## WO2Cl2(a) → WOCl2(a) + O(a) on Si-terminated t-WSi2(112) predosed to a coverage of 8.0 Cl atoms/nm², surface cell area 1.24 nm²
optB88-vdW//rev-vdW-DF2 results
remark: the same calculation in rev-vdW-DF2 missed its lab check on clean surfaces' barriers; the surface itself rearranges; the layer rearranges into a higher form than its reference, and a lower one may exist; an adsorbed state may be short-lived; the layer has a lower arrangement that the search missed; may include a further rebuilding of the surface
forward activation barrier from the adsorbed reactant: 0.76 eV

## Al(CH3)2 on Al-terminated γ-TiAl(110) with 17.5 F nm⁻² preadsorbed, surface cell area 1.37 nm²
rev-vdW-DF2 results
remark: the surface itself rearranges; the layer has a lower arrangement that the search missed; the search may have missed a lower arrangement of the layer; may include a further rebuilding of the surface
q_ads (Bader): 0.94 e
ΔΦ (after minus before adsorption): -0.13 eV
largest harmonic frequency of the adsorbed species: 3008 cm^-1